Computed values

hydroxylated (001) face of monoclinic-phase HfO<sub>2</sub> bearing 7.6 bridging OH groups per square nanometer, Cl atom (in AlCl2; bonded to Al) of the adsorbed product of the step O-H* + AlCl3 → O-AlCl2* + HCl, adsorbate coverage of 0.95 per nm²
functional: PBEsol ΔSCF on r2SCAN+rVV10 geometries
remark: not checked against measurements; the product may have lower forms
ΔBE(Cl 2p3/2) vs. Cl bonded to Al in AlCl<sub>3</sub>(g): -2.89 eV